Sm2BiO2 (samarium bismuth oxide) (No. 139), (101) surface, terminated by half a plane of Bi over O by DFT-r2SCAN => out-of-plane displacement of outer bismuth atoms (positive away from the slab centre) -0.63 angstrom
rutile-type chromium dioxide (100), terminated by O over Cr by DFT-r2SCAN => out-of-plane displacement of outer oxygen atoms (positive away from the slab centre) 0.05 angstrom
barium telluride (BaTe) (No. 221), (100) surface, terminated by half a plane of Te over Ba by r²SCAN+rVV10 => out-of-plane displacement of outer tellurium atoms (positive away from the slab centre) -0.33 angstrom
SrZn4Ge3 (strontium zinc germanide) (No. 123), (001) surface, terminated by half a plane of Sr over Ge by DFT-r2SCAN => out-of-plane displacement of outer strontium atoms (positive away from the slab centre) -0.23 angstrom
γ-tantalum oxynitride (010), terminated by TaON over TaON by DFT-r2SCAN => out-of-plane displacement of outer tantalum atoms (positive away from the slab centre) -0.10 angstrom
rocksalt scandium bismuthide (111) (No. 225), terminated by half a plane of Sc over Bi by r²SCAN+rVV10 => out-of-plane displacement of outer scandium atoms (positive away from the slab centre) -0.70 angstrom
Fe3Co4Si (iron cobalt silicide) (No. 139), (001) surface, terminated by half a plane of FeSi over 2 Co by DFT-r2SCAN => out-of-plane displacement of outer iron atoms (positive away from the slab centre) -0.10 angstrom, out-of-plane displacement of outer silicon atoms (positive away from the slab centre) -0.21 angstrom
intermetallic V3Sn (110) (No. 63), terminated by Sn over V by DFT-r2SCAN => out-of-plane displacement of outer tin atoms (positive away from the slab centre) 0.10 angstrom
CsLa2CuSe4 (cesium lanthanum copper selenide) (No. 63), (130) surface, terminated by half a plane of Cu over Cs by r²SCAN+rVV10 => out-of-plane displacement of outer copper atoms (positive away from the slab centre) -0.72 angstrom
LiNb13O33 (lithium niobium oxide) (No. 12), (001) surface, terminated by half a plane of LiO2 over Nb by DFT-r2SCAN => out-of-plane displacement of outer oxygen atoms (positive away from the slab centre) 0.20 angstrom, out-of-plane displacement of outer lithium atoms (positive away from the slab centre) -0.10 angstrom
Heusler GaVRu2 (110), terminated by GaVRu2 over GaVRu2 by DFT-r2SCAN => out-of-plane displacement of outer ruthenium atoms (positive away from the slab centre) -0.09 angstrom, out-of-plane displacement of outer vanadium atoms (positive away from the slab centre) -0.16 angstrom, out-of-plane displacement of outer gallium atoms (positive away from the slab centre) 0.26 angstrom
C14 Laves phase Re2Sc (0001), terminated by half a plane of Re over Sc by DFT-r2SCAN => out-of-plane displacement of outer rhenium atoms (positive away from the slab centre) -0.28 angstrom